Computed values

ordered Cd<sub>0.2</sub>Zn<sub>0.8</sub>Te (space group I-4m2) | r2SCAN with spin-orbit coupling | r2SCAN spin splitting at the valence band maximum: 0.000 meV | r2SCAN k-linear spin-splitting coefficient at the VBM: 0.00 eV Å | r2SCAN Rashba fraction of the VBM spin texture: 0.00 % | r2SCAN spin splitting at the conduction band minimum: 0.000 meV | linear-in-k spin-splitting parameter of the conduction band edge from r²SCAN: 0.01 eV Å